Simulation summary

HfCuZn in P-62m, hexagonal was studied in v2-sregTM, where its DOS within ~0.2 eV of E_F equals 0.628 states/eV per atom.

Pd2NiPtGe2 in P-4m2 was studied in HSE06, where its DOS within ~0.2 eV of E_F equals 0.132 states/eV per atom.

Cd6Se4TeS in C222 was studied in HSE06, where its computed bandgap equals 1.49 eV.

BaPbAl₄S₈ in P422, tetragonal (+3% (100) biaxial strain) was studied in HSE06, where its volume per atom equals 25.4 Å³/atom.

Within PBEsol+D3(BJ), K₃AlF₆ (potassium hexafluoroaluminate) in R-3, rhombohedral (remark: doubtful) is found to have a hole eff. mass (directional harmonic avg.) of 6.223 mₑ.

Within PBEsol+DMFT, Sc₃NbCo₄ in P4/mmm, tetragonal is found to have a largest equal-time local magnetic moment of any d shell of 1.762 μ_B.

Within r2SCAN, vacancy-ordered double perovskite cesium tellurium iodide is found to have a bulk modulus B of 10 GPa.

HfV2WO10 in P4 (at 2.5 GPa) was studied in r2SCAN, where its volumetric change equals -5.726 %.